Experiment gives TiO2 (rutile, P42/mnm) a mean surface energy of 2.2 J/m² (anhydrous surface). With Buckingham (force field), we obtain for a (100)-oriented surface of TiO2-II (space group Pbcn) (6.8 Å film) a surface energy per unit area of 2.42 J/m².

Calculations on a (111)-oriented surface of L12 PdCu3 (space group Pm-3m) (10.6 Å film) with GGA-PBE (remark: doubtful) yield a density of states within about 0.2 eV of the Fermi energy of 0.298 states/eV per atom.

Calculations on substitutional S on the P site in MoP (space group P3m1) (under -0.8% of biaxial strain in the (0001) plane, 1 in 18) with GGA-PBE yield a density of states within about 0.4 eV of the Fermi energy of 0.382 states/eV per atom.

Calculations on a (11-20)-oriented surface of Al2AsSb (space group R3m) (10.5 Å film) with r²SCAN yield a theoretical Eg (direct) of 1.200 eV.

With r2SCAN+D3(BJ), we obtain for substitutional P on the S site (site 4 of 4) in Sn2S2SeTe (space group P1) (1 in 8) a lattice parameter along the a axis of 3.831 Å, a cell parameter along the b axis of 6.774 Å, a lattice parameter c of 12.54 Å, an average distance from the dopant site to its 3 nearest neighbors of 2.599 Å and a lattice volume change on a per-atom basis of -0.803 %.

With LDA, we obtain for a 2D sheet of SnGeS2 (space group Pmc21) (4 layers) an orientationally averaged effective hole mass (harmonic average) of 0.405 m₀.

Calculations on Cs2Ga2Cl3F3 (space group R3m) with GGA-PBEsol yield an average volume per atom of 23.2 Å³ per atom.

When bulk As2Te3 (monoclinic, C2/m) is measured, the band gap is 1.0 eV (0 K). With GGA-PBE, we obtain for a (100)-oriented surface of alpha-As2Te3 (space group C2/m) (13.9 Å film) a theoretical bandgap of 0.52 eV.